Computed values

crystal, space group, case, theory, remark, result
Hg4PoTe3, "Pm-3m, No. 221", -, OFR2, -, density of states N(E) averaged over approximately E_F ± 0.4 eV 0.528 states/eV per atom; mixing energy relative to HgPo and HgTe in the Fm-3m structure 4.208 meV atom⁻¹
Au3Al2, "Pnma, No. 62", -, HSE12s, -, density of states N(E) averaged over approximately E_F ± 0.4 eV 0.191 states/eV per atom
Y6Co2Zn, "Immm, No. 71", "Y-site Hf (HfY) (13-fold site), substitution level 1/24", HSE12, -, density of states N(E) averaged over approximately E_F ± 0.4 eV 0.623 states/eV per atom
La5Sb3Br, "P6_3/mcm, No. 193", -, optB88-vdW, -, density of states N(E) averaged over approximately E_F ± 0.4 eV 0.708 states/eV per atom
Y2PTe, R3m, "La substituting for Y (3-fold site), 1 in 14", DFT-LDA, -, density of states N(E) averaged over approximately E_F ± 0.4 eV 0.437 states/eV per atom
Hf3Zr2N5, "I4/mmm, No. 139", "N-site C (CN) (next to 1 Hf and 5 Zr), substitution level 1/25", DFT (PBEsol), -, density of states N(E) averaged over approximately E_F ± 0.4 eV 0.317 states/eV per atom
PtPdV6Si4, "Pm, No. 6", -, HISS, -, density of states N(E) averaged over approximately E_F ± 0.4 eV 0.365 states/eV per atom
RuCo3Si8, Fmmm, -, r2SCAN meta-GGA, -, density of states N(E) averaged over approximately E_F ± 0.4 eV 0.410 states/eV per atom
rock-salt cadmium monoxide, -, "Cd-site Se (SeCd), substitution level 1/16", r2SCAN meta-GGA, -, density of states N(E) averaged over approximately E_F ± 0.4 eV 0.066 states/eV per atom
NbSnS3Se, "Pm, No. 6", -, MVS, -, density of states N(E) averaged over approximately E_F ± 0.4 eV 0.355 states/eV per atom
Mg4FeCu15In4, "R3m, No. 160", -, r²SCAN+rVV10, -, density of states N(E) averaged over approximately E_F ± 0.4 eV 0.406 states/eV per atom; spin polarization near E_F -4.90 %; maximum local spin moment 2.982 μB
Ir2ZnAl, "P4/mmm, No. 123", -, HSE06 hybrid DFT, -, density of states N(E) averaged over approximately E_F ± 0.4 eV 0.192 states/eV per atom
Ni3Au3InSn5, P3m1, "neutral Au vacancy (site 1 of 3), 36-atom cell", HSE06 hybrid DFT, -, density of states N(E) averaged over approximately E_F ± 0.4 eV 0.362 states/eV per atom
Y2Pt3ZnGa4, "C222, No. 21", "Pt-site Ni (NiPt) (4-fold site), substitution level 1/9", r2SCAN meta-GGA, -, density of states N(E) averaged over approximately E_F ± 0.4 eV 0.467 states/eV per atom
La2PdAgGe2, P-6m2, "Au substituting for Ag, 25% Au", TASK, doubtful, density of states N(E) averaged over approximately E_F ± 0.4 eV 0.432 states/eV per atom
Ta3Nb5C4N4, "Cm, No. 8", "N-site P (PN) (site 4 of 4), substitution level 1/12", HSE06 hybrid DFT, -, density of states N(E) averaged over approximately E_F ± 0.4 eV 0.306 states/eV per atom